DFT results

1. ordered NbS0.5SeTe0.5 in P3m1, P3m1 order with 31% unlike pairs: r2SCAN+D3(BJ) computed band gap 0.0 eV